crystal; space group; system; method; remark; E_form [eV]
Ga2Al2B3P7; Cm; neutral Ga-on-Al antisite (site 1 of 2), 42-atom cell, from the pure elements; HSE06; doubtful: it includes the strain energy of another functional's geometry; 0.39
AuCu₂S₄Si; I-42m; neutral Au monovacancy (V_Au), 32-atom supercell, referenced to the pure elements; HSE06; doubtful: it includes the strain energy of another functional's geometry; 0.75
intermetallic CaPd₂Sn; P6₃/mmc; neutral Pd monovacancy (V_Pd), 32-atom supercell, referenced to the pure elements; PBEsol; -; 1.09
CsAgAu₂Se₂ (cesium silver gold selenide); C2/m; neutral Au on the Ag site (Au_Ag), 36-atom supercell, referenced to the pure elements; r²SCAN; -; 0.11
Ti2CoCu; P4mm; neutral Co vacancy (site 1 of 3), 48-atom cell, from the pure elements; PBEsol; -; 1.00
Ca4RhPd3; P4/mmm; neutral Pd vacancy (site 3 of 3), 32-atom cell, from the pure elements; PBEsol; -; 0.86
CMoN₂Nb₂; P3m1; neutral C monovacancy (V_C), 24-atom supercell, referenced to the pure elements; WC; doubtful: it includes the strain energy of another functional's geometry; 2.94
intermetallic MnPt₂Ag; P4/mmm; neutral Ag on the Mn site (Ag_Mn), 32-atom supercell, referenced to the pure elements; r²SCAN; -; 1.81
Sr₂RuRhSi₂ (strontium ruthenium rhodium silicide); P-4m2; neutral B interstitial defect (Bᵢ), 24-atom supercell, referenced to the pure elements; LDA; doubtful: it includes the strain energy of another functional's geometry; 1.12
Ca₆RuO₈ (calcium ruthenium oxide); I4/mmm; neutral H interstitial defect (Hᵢ), 30-atom supercell, referenced to the pure elements; LDA; doubtful: it includes the strain energy of another functional's geometry; 0.23
intermetallic ZrCd; P4/nmm; neutral Cd monovacancy (V_Cd), in the cadmium-rich limit, using a cell of 36 atoms; r2SCAN+rVV10; -; 1.43
potassium hexabromoosmate (K₂OsBr₆); Fm-3m; neutral H interstitial defect (Hᵢ), 36-atom supercell, referenced to the pure elements; PBEsol; doubtful: the cell isn't fully relaxed; 2.13